First-principles data

## orthorhombic TiTa₆W₅ (Immm), (0 0 1) surface plane, 20.5 Å film
PBEsol results
density of states within about 0.2 eV of the Fermi level: 0.927 states/eV per atom

## rhombohedral Re₃SnS₄Te₄ (R3m), arsenic on the tellurium site (next to 2 Re and 1 Sn), 1 in 16
r²SCAN results
density of states within about 0.4 eV of the Fermi level: 0.388 states/eV per atom

## hexagonal Mg₄Zn₃ (P6₃/m), (0001) surface plane, 9.2 Å film
optPBE-vdW results
density of states within about 0.2 eV of the Fermi level: 0.360 states/eV per atom

## tetragonal SrRhCoAs₂ (I4̄m2), (1 0 0) surface plane, 5.9 Å film
HSE06 results
work function: 4.11 eV

## SOD-zinc oxide, nitrogen on the oxygen site, 1 in 12
r²SCAN results
lattice constant a: 5.591 Å
mean distance from the doped site to its 4 nearest neighbours: 1.939 Å
change in volume per atom: -0.168 %

## cubic LiNi₂Si (Fm3̄m)
HISS results
density of states within about 0.2 eV of the Fermi level: 0.376 states/eV per atom
mean Fermi velocity: 7.924 10⁵ m/s

## monoclinic Ag₈Sn₃ (C2/m)
r²SCAN results
density of states within about 0.4 eV of the Fermi level: 0.293 states/eV per atom

## Mg2TaN3 (C2/m), (010) surface, 13.9 Å film
HISS+SOC results
electron affinity: 3.66 eV

## monoclinic Ag₂Te₃Mo₃O₁₆ (C2), neutral vacant oxygen site (site 4 of 8), 24-atom cell, from the pure elements
LAK results
remark: doubtful: it includes the strain energy of another functional's geometry
formation energy: 3.13 eV

## rhombohedral Ti₂RhNiSb₂ (R3m)
TASK results
density of states within about 0.4 eV of the Fermi level: 0.807 states/eV per atom

## tetragonal NbNi₂Zn₃ (P4/mmm), aluminum on the nickel site, 1 in 8
PBEsol results
substitution energy: 0.21 eV

## tetragonal TiWCu (P4/nmm)
EAM (force field) results
remark: without LO-TO splitting
highest zone-center phonon: 261 cm-1